First-principles data

Compound & Space group & Case & Method & Result \\
\hline
Lu$_{2}$W$_{3}$O$_{12}$ & No. 6 & - & r2SCAN meta-GGA & atomic volume 23 Å³/atom \\
Ge$_{2}$V$_{2}$O$_{7}$ & No. 15 & - & r2SCAN+U & atomic volume 13 Å³/atom \\
Cs$_{2}$BaPbCl$_{6}$ & No. 14 & - & r2SCAN+rVV10 & net spin moment 0.0 μB/atom \\
RaPo & No. 225 & temperature: 600, carriers: electrons, doping: 19 & AMSET, without screening, in r2SCAN with spin-orbit coupling & n-type carrier mobility at 600 K computed with AMSET 15 cm²/(V s); n-type Seebeck coefficient S (10¹⁹ cm⁻³, 600 K, AMSET) -391 μV K⁻¹; maximum n-type power factor at 600 K (AMSET) 10.8 μW/(cm K²) \\
Cs$_{3}$NiO$_{2}$(O$_{2}$) & No. 2 & - & r2SCAN+U & shear modulus 10 GPa; elastic modulus (E) 26 GPa \\
AlSbO$_{4}$ & No. 65 & - & HSE06 hybrid DFT & computed lowest direct bandgap 3.94 eV; computed band-gap energy (incl. SOC) 3.95 eV; ρ$_{calc}$ 5.80 g/cc; formation energy with respect to competing phases 8 meV per atom \\
CuRhTe & No. 62 & - & r2SCAN+rVV10 & atomic volume 16 Å³/atom \\
Zr$_{3}$Ni$_{2}$CuSn$_{3}$ & No. 156 & - & r2SCAN meta-GGA & computed bandgap 0.0 eV \\